With PBEsol, we obtain for vacancy-compensated antipolar Pbca-HfO₂ (6.25 cation% Y, 3.12 cation% Ti, 1.56% of O sites vacant) (cell and ions relaxed to zero stress, single Hf₂₉Y₂TiO₆₃ SQS cell) (remark: not checked against measurements) a pseudocubic lattice parameter, shortest axis of 5.018 Å, an intermediate pseudocubic lattice parameter of 5.050 Å and a long-axis lattice parameter of the pseudocubic cell of 5.226 Å. Calculations on vacancy-compensated Gd-doped Pca2₁ ZrO₂, Gd on 6.25% of cation sites and vacancies on 1.56% of O sites (lattice-matched to the polar phase's (111) plane under +1% biaxial strain, own minimum-energy orientation, cation disorder from a single Zr₃₀Gd₂O₆₃ SQS) with LDA (remark: not checked against measurements) yield a pseudocubic lattice parameter, shortest axis of 5.061 Å, an intermediate pseudocubic lattice parameter of 5.097 Å and a long-axis lattice parameter of the pseudocubic cell of 5.233 Å.